Crystal & Symmetry & Method & V/N [Å³/atom] \\
\hline
NbO$_{8}$Ti$_{2}$W & Immm & CHGNet 0.3.0 (machine-learned potential) & 11.6 \\